Task: estimate the r2SCAN+rVV10 result for ordered La2SbTe0.5S0.5 in Imma, No. 74.
Answer: mean Bader basin volume (La) 24.2 Å³, mean Bader basin volume (Sb) 43.2 Å³, mean Bader basin volume (Te) 41.5 Å³ and mean Bader basin volume (S) 32.5 Å³

Task: estimate the r2SCAN+rVV10 result for Ba2AgZn3Sb4 in P-4m2, No. 115.
Answer: interband ε2 (0.5 eV) 14, interband ε2 (0.75 eV) 9.5, interband ε2 (1 eV) 9.4, interband ε2 (1.25 eV) 9.4, interband ε2 (1.5 eV) 9.1 and interband ε2 (2 eV) 11

Q: What does r²SCAN give for HfSnO4 in I-4m2, No. 119?
A: The bulk modulus is 183 GPa.

Q: What does r2SCAN shifted to the HSE06 gap give for BaGeWO6 in P-31c, No. 163?
A: The refractive index at long wavelengths is 1.97, the electronic permittivity is 3.86, the refractive index at 589 nm is 2.01, the birefringence at long wavelengths is 0.067, the birefringence at 589 nm is 0.076 and the Abbe number is 27.

Task: estimate the HSE result for CsAs4O6I in P6/mmm, No. 191.
Answer: calculated band gap 3.60 eV

Q: What does r2SCAN+rVV10 give for C18H18N2O6 in P-1, No. 2?
A: The nearest neighbours (H–O) is 1.07 Å, the nearest neighbours (C–H) is 1.08 Å, the nearest neighbours (C–O) is 1.22 Å, the nearest neighbours (C–C) is 1.33 Å and the nearest neighbours (C–N) is 1.33 Å.

Q: What does r2SCAN+rVV10 give for C16H12NiO12 in P-1, No. 2?
A: The mean Bader charge (Ni) is 1.37 e, the mean Bader charge (H) is 0.47 e, the mean Bader charge (C) is 0.48 e and the mean Bader charge (O) is -1.22 e.

Task: estimate the r²SCAN result for TmAgGe in P-62m, No. 189.
Answer: nearest neighbours (Ag–Ge) 2.68 Å and nearest neighbours (Tm–Ge) 2.93 Å